First-principles data

PBEsol gives rocksalt ZnO with 4 Zn replaced by Be in a supercell of 16 formula units (one quasi-random cell, stress-free) (remark: not checked against measurements; the rock-salt cell is probably only metastable; the rock-salt cell is far from its ideal form; functionals give different forms of the rock-salt cell) an energy relative to 0.75 wurtzite ZnO + 0.25 wurtzite BeO of 401.0 meV per formula unit.